Calculated properties

1. Mg₃S₂Se (P3m1), 3 GPa: rSCAN computed lowest direct band-gap energy E_dir 3.589 eV
2. Y₂ScAlO₆ (P6̄m2), 3 GPa: DFT (PBEsol) electron effective mass m* 0.86 m_0
3. LaHg (Pm3̄m), cell parameters taken from LaZn: PBEsol+D3(BJ) computed bandgap 0.00 eV
4. B₅NP₂As₂ (R3m): r2SCAN meta-GGA mean atomic volume 11.4 A^3/atom
5. TaSnC₂ (P4̄m2): MACE-MPA-0 (machine-learned potential) E_f 0.42 eV/atom
6. GeSi5N8 (I-4), +3% biaxial strain in the (001) plane, other dimensions held: GFN1-xTB (tight binding) electron effective mass m* 0.88 m_0
7. TiNbSi₂ (Pmmm), +3% strain applied along the [010] axis: DFT (PBEsol) electronic DOS in a window of about ±0.2 eV centered on the Fermi energy 0.603 states/eV per atom, average electron speed at the Fermi level 4.440 10⁵ m/s
8. AlTaO₄ (I4̄m2): GW (G₀W₀@PBE) computed bandgap 3.97 eV
9. Na₂TaNbO₆ (P4/m): DFT (PBE) mean atomic volume 12.2 A^3/atom
10. NaBiF2Br2 (P4mm), +2% biaxial strain in the (001) plane, other dimensions held: HSE06 hybrid DFT computed bandgap 2.54 eV
11. WReS₄ (P6̄m2): DFT (PBE) (remark: doubtful: it includes the strain energy of another functional's geometry) E_f -0.56 eV/atom
12. HfSn₂SSe₅, isolated sheet, under an in-plane biaxial strain of +1.5%: MACE-MPA-0 (machine-learned potential) strain energy 4.206 meV per atom, average in-plane stress (tensile positive) 1.014 N/m